crystal	space group	method	energy barrier for hopping of the self-trapped electron [eV]
YBO$_{3}$	#63	r²SCAN	0.32